N-decorated O vacancy near the interface of amorphous HfO<sub>2</sub> on amorphous In<sub>3</sub>GaZn<sub>2</sub>O<sub>8</sub>, depth in a-In<sub>3</sub>GaZn<sub>2</sub>O<sub>8</sub> = 0.5 Å, relative to interface 1 / HISS (remark: one site in one model; the glass itself may hold the carrier; includes a wider rearrangement of the stack; the same calculation in HSE06 missed its lab check) / ε(0/-1) − E<sub>VBM</sub>, a-In<sub>3</sub>GaZn<sub>2</sub>O<sub>8</sub> 2.61 eV
H-decorated In vacancy near the interface of amorphous Al<sub>2</sub>O<sub>3</sub> on amorphous In<sub>3</sub>GaZn<sub>2</sub>O<sub>8</sub>, depth in a-In<sub>3</sub>GaZn<sub>2</sub>O<sub>8</sub> = 2.3 Å, relative to interface 1 / hybrid DFT (HSE06) (remark: one site in one model; the glass itself may hold the carrier; the passivant doesn't stay bonded at the defect; the defect moves or rebonds away from this site; includes a wider rearrangement of the stack; its depth differs with its charge; this method missed its lab check) / ε(+3/+2) − E<sub>VBM</sub>, a-In<sub>3</sub>GaZn<sub>2</sub>O<sub>8</sub> 0.31 eV